MnCrGa (space group Fmm2)
functional: LDA
remark: doubtful: it includes the strain energy of another functional's geometry
mixing energy relative to Mn2Ga and Cr2Ga in the I4/mmm structure: -25.30 meV per atom